Calculated properties

We ran DFT-LDA on a neutral Cu interstitial in antifluorite K2Se in Fm-3m (24-atom cell, Se-rich) and found that its formation energy is 2.63 eV. When a neutral Sn-on-C antisite (next to 3 Si and 1 Sn) in GeSi2C2Sn in P3m1 (24-atom cell, from the pure elements) is calculated with DFT (PBEsol), the formation energy is 0.48 eV. We ran DFT (PBEsol) on a neutral Al-site vacancy (VAl) (11-fold site) in Al$_3$AuCo in P3m1 (30-atom supercell, referenced to the pure elements) (remark: doubtful: it includes the strain energy of another functional's geometry) and found that its formation energy is 2.18 eV. We ran DFT-LDA on a neutral Si-site vacancy (VSi) (site 1 of 4) in IrTi$_3$Si$_4$ in Pmc2$_1$ (32-atom supercell, referenced to the pure elements) (remark: doubtful: it includes the strain energy of another functional's geometry) and found that its formation energy is 1.83 eV.